optB88-vdW//r2SCAN+rVV10 run on bare Cu(111), (2,4-dimethylpentadienyl)(ethylcyclopentadienyl)ruthenium adsorbed on a full inhibitor layer of butanethiol (bound by BuSH → C4H9S* + ½ H2; 6.1 per nm²), 1.48 nm² cell (remark: not checked against measurements) finished: molecular adsorption energy (negative if bound) = -0.60 eV